First-principles data

cubic RuCuBe2 in #225 was studied in r²SCAN, where its theoretical band gap equals 0.0 eV. Within r2SCAN+rVV10, orthorhombic RbAsSe2 in #57 is found to have an energy of formation of -0.7 eV per atom.